{"formula": "Zr2SOH2Br2", "sg": "Pm", "xc": "mTASK", "hole conductivity effective mass (directional harmonic mean) [mₑ]": 1.076, "median optical transition energy [eV]": 7.106}